ordered PbSi0.25Ge0.75 (R3m, #160) by SevenNet-l3i5 (machine-learned potential) (remark: doubtful: it relaxed to a cell whose proportions differ from the given one's by over 8%) -> formation energy from the elements 0.2 eV/atom
β-B2O3 by PBEsol -> formation energy from the elements -2.5 eV/atom; vs observed: B2O3 (phase not stated): formation enthalpy = -1273 kJ/mol (298 K)